Calculated properties

| compound | system | functional | remark | mean cation Bader charge in cation plane 13 [e] | mean cation Bader charge in cation plane 14 [e] | mean cation Bader charge in cation plane 15 [e] | mean cation Bader charge in cation plane 16 [e] | mean cation Bader charge in cation plane 17 [e] |
|---|---|---|---|---|---|---|---|---|
| short-circuited bottom SrRuO3(001) (SrO-terminated) / tetragonal P4mm PbTiO3(001) / top Ir(001) capacitor | 17 cation planes thick, ending in TiO2, cubic perovskite SrRuO3 and fcc Ir strained to fit the film, abrupt single-domain model, polarized away from the top interface, reached by spontaneous reversal from the opposite polarity, planes counted from the interface that the polarization points away from | r2SCAN+rVV10 | not checked against measurements | 2.30 | 1.43 | 2.29 | 1.42 | 2.26 |
| a shorted capacitor of tetragonal (P4mm) PbZr0.5Ti0.5O3 (001) between Co-ended CoAl(001) electrodes | 17 cation planes thick, ending in (Zr,Ti)O2, ordered alloy, CsCl-type CoAl strained to fit the film, abrupt single-domain model, planes counted from the interface that the polarization points away from | r2SCAN+rVV10 | not checked against measurements | 2.46 | 1.40 | 2.46 | 1.39 | 2.10 |